tin zinc selenide SnZnSe$_{2}$ (I$\bar{4}$2d) | GGA-PBEsol | theoretical minimum direct band gap: 0.844 eV
Ag4SeS (R-3m) | GGA-PBEsol | E$_{form}$: 0.04 eV atom⁻¹
Ir-Cu compound Ir$_{3}$Cu$_{2}$ (R$\bar{3}$m) | TM | DOS near E$_{F}$ (about ±0.2 eV): 0.934 states/eV per atom
AuSbO2 (R-3m) | GGA-PBEsol | volume per atom: 16.1 A^3/atom
SrZn2Ga2 (P4/nmm) | BEEF-vdW | DOS near E$_{F}$ (about ±0.2 eV): 0.348 states/eV per atom
B2 RuSi | GGA-PBEsol | volume per atom: 12.4 A^3/atom
silver thallium zirconium sulfide Ag$_{3}$TlZrS$_{4}$ (P$\bar{4}$3m), +0.5% biaxial strain in the (001) plane | DD-PBE0 | theoretical minimum direct band gap: 3.663 eV
In$_{4}$CdSb$_{4}$Se (R3m) | GGA-PBEsol | volume per atom: 33.5 A^3/atom
Nb6MoMn (Fmmm) | r²SCAN | volume per atom: 16.7 A^3/atom
lithium zinc aluminum selenide LiZn$_{2}$AlSe$_{4}$ (I$\bar{4}$) | GGA-PBEsol | static dielectric constant ε$_{0}$: 8.9
vanadium tungsten silicide VW$_{2}$Si$_{6}$ (Immm) | MACE-MPA-0 (machine-learned potential) | volume per atom: 13.3 A^3/atom
CuGaSi2O6 (R3), at 10 GPa | TASK | theoretical minimum direct band gap: 2.032 eV